Calculated properties

Q: What does r²SCAN give for rhombohedral Cl6CrK3Na (R-3m, No. 166) (at 4 GPa)?
A: The mean density of states in a window of roughly ±0.4 eV centred on EF is 0.223 states/eV per atom, the spin polarization near the Fermi level is 100 % and the largest single-site spin moment (m_max) is 3.758 Bohr magnetons.

Q: What does PBEsol give for monoclinic CCrNTi (Cm, No. 8) (+3% (001) biaxial strain)?
A: The mean density of states in a window of roughly ±0.4 eV centred on EF is 0.358 states/eV per atom, the largest single-site spin moment (m_max) is 1.646 Bohr magnetons, the strain energy is 28.53 meV/atom and the average in-plane stress (tensile positive) is 16.50 GPa.

Q: What does MS2 give for simple cubic Sn (remark: doubtful)?
A: The mean density of states in a window of roughly ±0.4 eV centred on EF is 0.542 states/eV per atom.

Q: What does PBEsol give for orthorhombic CoMnPdPt (Pmm2, No. 25) (uniaxial strain ε = -1% along [100])?
A: The mean density of states in a window of roughly ±0.4 eV centred on EF is 1.033 states/eV per atom and the largest single-site spin moment (m_max) is 3.546 Bohr magnetons.

Task: estimate the PBEsol result for spinel Cr2FeS4 (remark: doubtful: the average over energy may be far from the value at the Fermi level itself, and can even change the other way).
Answer: mean density of states in a window of roughly ±0.4 eV centred on EF 0.498 states/eV per atom and spin polarization near the Fermi level 87.22 %

Q: What does LDA give for tetragonal Al10CuPt4 (I4/mmm, No. 139) (uniaxial strain ε = +2.4% along [110])?
A: The mean density of states in a window of roughly ±0.4 eV centred on EF is 0.368 states/eV per atom.

Q: What does SCAN give for Ni3B (Pnma)?
A: The mean density of states in a window of roughly ±0.4 eV centred on EF is 0.858 states/eV per atom.

Q: What does PBE give for PtMoS4 (Imma)?
A: The mean density of states in a window of roughly ±0.4 eV centred on EF is 0.566 states/eV per atom.

Q: What does PBE give for Fe2SSe (C222)?
A: The mean density of states in a window of roughly ±0.4 eV centred on EF is 1.208 states/eV per atom and the largest single-site spin moment (m_max) is 2.634 Bohr magnetons.

Task: estimate the r²SCAN result for ZrMnCu2 (P4mm) (on the lattice of ZrTiCu2).
Answer: mean density of states in a window of roughly ±0.4 eV centred on EF 0.692 states/eV per atom, spin polarization near the Fermi level -9.87 % and largest single-site spin moment (m_max) 4.118 Bohr magnetons

Q: What does PBE+D3(BJ) give for trigonal Hf4SSe6Te (P3m1, No. 156) (uniaxial strain ε = -1.5% along [1-100])?
A: The mean density of states in a window of roughly ±0.4 eV centred on EF is 0.148 states/eV per atom, the strain energy is 1.819 meV/atom and the uniaxial stress σ (positive in tension) is -1.632 GPa.

Q: What does LDA give for trigonal AsSb6SiZr10 (P-31m, No. 162) (+2% [0001] uniaxial strain, lateral dimensions fixed)?
A: The mean density of states in a window of roughly ±0.4 eV centred on EF is 0.510 states/eV per atom, the strain energy is 5.184 meV/atom and the uniaxial stress σ (positive in tension) is 3.940 GPa.

Q: What does rev-vdW-DF2 give for orthorhombic HfNbO8Ta2 (Imm2, No. 44) (uniaxial strain ε = -2% along [010])?
A: The mean density of states in a window of roughly ±0.4 eV centred on EF is 0.363 states/eV per atom.

Q: What does LDA give for monoclinic Al2As3In4N3 (Cm, No. 8)?
A: The mean density of states in a window of roughly ±0.4 eV centred on EF is 0.183 states/eV per atom.

Task: estimate the PBEsol result for orthorhombic HfSi8Ti3 (C222, No. 21).
Answer: mean density of states in a window of roughly ±0.4 eV centred on EF 0.335 states/eV per atom

Q: What does PBEsol give for orthorhombic HfO8Ti2W (Cmmm, No. 65)?
A: The mean density of states in a window of roughly ±0.4 eV centred on EF is 0.494 states/eV per atom, the spin polarization near the Fermi level is 19.84 % and the largest single-site spin moment (m_max) is 0.275 Bohr magnetons.

Task: estimate the r²SCAN result for spinel MgO4Ti2 (+1% (001) biaxial strain).
Answer: mean density of states in a window of roughly ±0.4 eV centred on EF 0.439 states/eV per atom, spin polarization near the Fermi level 78.90 %, largest single-site spin moment (m_max) 0.819 Bohr magnetons, strain energy 1.348 meV/atom and average in-plane stress (tensile positive) 2.174 GPa

Task: estimate the revPBE result for rhombohedral Co8MoTi3 (R3m, No. 160).
Answer: mean density of states in a window of roughly ±0.4 eV centred on EF 1.509 states/eV per atom

Task: estimate the RPBE result for monoclinic HfIr4Si4Ti2Zr (Pm, No. 6) (+1.5% [100]/[010] shear strain).
Answer: mean density of states in a window of roughly ±0.4 eV centred on EF 0.602 states/eV per atom

Q: What does PBEsol give for Hf3Co4Ni2Si6 (F222)?
A: The mean density of states in a window of roughly ±0.4 eV centred on EF is 0.625 states/eV per atom.

Q: What does PBEsol give for tetragonal SiZr3 (P4_2/n, No. 86) (in the unit cell of Ta3Si)?
A: The mean density of states in a window of roughly ±0.4 eV centred on EF is 0.808 states/eV per atom.

Task: estimate the optB86b-vdW result for orthorhombic MoNbS8W2 (Pmm2, No. 25).
Answer: mean density of states in a window of roughly ±0.4 eV centred on EF 0.234 states/eV per atom

Task: estimate the PBEsol result for Hf5ZrN6 (P-62m) (+2.25% uniaxial strain along [0001], other dimensions held).
Answer: mean density of states in a window of roughly ±0.4 eV centred on EF 0.290 states/eV per atom

Task: estimate the PBE result for orthorhombic Co3MgNi3Sn6 (Cmm2, No. 35) (-0.8% (001) biaxial strain).
Answer: mean density of states in a window of roughly ±0.4 eV centred on EF 0.577 states/eV per atom, spin polarization near the Fermi level -6.71 % and largest single-site spin moment (m_max) 0.622 Bohr magnetons

Q: What does r²SCAN give for cubic B12Th (Fm-3m, No. 225) (+2.4% (111) biaxial strain)?
A: The mean density of states in a window of roughly ±0.4 eV centred on EF is 0.129 states/eV per atom, the strain energy is 17.81 meV/atom and the average in-plane stress (tensile positive) is 13.41 GPa.

Q: What does PBE give for monoclinic O13Ta6 (C2/m, No. 12) (+1.6% (001) biaxial strain)?
A: The mean density of states in a window of roughly ±0.4 eV centred on EF is 0.296 states/eV per atom and the average in-plane stress (tensile positive) is 5.976 GPa.

Q: What does r²SCAN give for monoclinic Co3GeRuSi (Pm, No. 6)?
A: The mean density of states in a window of roughly ±0.4 eV centred on EF is 0.798 states/eV per atom, the spin polarization near the Fermi level is -33.27 % and the largest single-site spin moment (m_max) is 1.378 Bohr magnetons.

Task: estimate the PBEsol result for orthorhombic C4Ge2Si5Sn (Pmm2, No. 25).
Answer: mean density of states in a window of roughly ±0.4 eV centred on EF 0.152 states/eV per atom

Q: What does r²SCAN give for trigonal NbS3Se2Ta2Te3W (P3m1, No. 156) (-2% (0001) biaxial strain)?
A: The mean density of states in a window of roughly ±0.4 eV centred on EF is 0.628 states/eV per atom.

Q: What does LAK give for hexagonal In3Pd8Sn (P-6m2, No. 187)?
A: The mean density of states in a window of roughly ±0.4 eV centred on EF is 0.393 states/eV per atom.

Task: estimate the r²SCAN result for HfTi3Si4 (P21/m) (-1.5% uniaxial strain along [100]).
Answer: mean density of states in a window of roughly ±0.4 eV centred on EF 0.350 states/eV per atom, strain energy 3.184 meV/atom and uniaxial stress σ (positive in tension) -4.399 GPa

Task: estimate the PBEsol result for cubic Ga4Hf (Im-3m, No. 229).
Answer: mean density of states in a window of roughly ±0.4 eV centred on EF 0.999 states/eV per atom